First-principles data

When Bᵢ in monoclinic Sm₂Pt₉Al₃ (space group C2/c) is calculated with r2SCAN meta-GGA (remark: 4f moments left out), the binding energy of a single interstitial B atom is -0.21 eV, the volume change on inserting one B atom is 8.5 Å3 and the change in the cell's net magnetic moment due to a single boron interstitial is 0.00 Bohr magnetons.
We ran r2SCAN meta-GGA on Bᵢ in cubic Cu₇Ge (space group Fm3̄m) (remark: sensitive to the k-mesh) and found that its binding energy of a single interstitial B atom is -2.00 eV.
We ran r2SCAN meta-GGA on interstitial B in W7Mo (space group Im-3m) and found that its binding energy of a single interstitial B atom is -2.10 eV, its volume change on inserting one B atom is 9.8 Å3 and its change in the cell's net magnetic moment due to a single boron interstitial is 0.00 Bohr magnetons.
We ran DFT (PBEsol) on Bᵢ in triclinic Zr₇N₈ (space group P1̄) and found that its binding energy of a single interstitial B atom is -1.24 eV, its volume change on inserting one B atom is 0.2 Å3 and its change in the cell's net magnetic moment due to a single boron interstitial is 0.00 Bohr magnetons.
We ran r2SCAN meta-GGA on Bᵢ in monoclinic Sc₅HfN₄ (space group C2/m) and found that its binding energy of a single interstitial B atom is 0.57 eV, its volume change on inserting one B atom is 6.7 Å3 and its change in the cell's net magnetic moment due to a single boron interstitial is 0.00 Bohr magnetons.
We ran r2SCAN meta-GGA on Bᵢ in orthorhombic ScSi₃ (space group Cmcm) (remark: with one Si atom pushed out of its site, with the framework broken) and found that its binding energy of a single interstitial B atom is 0.19 eV.
When Bᵢ in rhombohedral Zr₃N (space group R3̄c) is calculated with r2SCAN meta-GGA, the binding energy of a single interstitial B atom is 0.66 eV, the volume change on inserting one B atom is 5.7 Å3 and the change in the cell's net magnetic moment due to a single boron interstitial is 0.00 Bohr magnetons.
We ran r2SCAN meta-GGA on Bᵢ in orthorhombic RuSi₂ (space group Cmce) (remark: may include the filling of a band) and found that its binding energy of a single interstitial B atom is -3.37 eV.